Simulation summary

In6GaN7 (space group R3, no. 146) by B3PW91 → theoretical VBM–CBM gap 1.03 eV
Cd5Be3S7Te (space group Cm, no. 8), [010] axis strained uniaxially by -1% by HSE06 hybrid DFT → distance from beryllium to the furthest atom in its first coordination sphere 2.392 Å, average lateral strain 0.280 %
V2CrRh5 (space group Cm, no. 8) by r2SCAN+rVV10 (remark: doubtful) → energy per atom referenced to the Amm2-ordered phase with 100% unlike pairs 47.76 meV atom⁻¹
PbZn4S4Te (space group Imm2, no. 44) by r2SCAN meta-GGA → volume 23.7 Å^3/atom